compound; space group; system; method; result
tetragonal InTe; I4/mcm; (110) surface; r2SCAN; ionization potential (IP) 4.37 eV
NbZr3Se8; R-3m, rhombohedral; -; r2SCAN+rVV10; "modulus of rigidity (G) 19 GPa; Young's modulus E 47 GPa"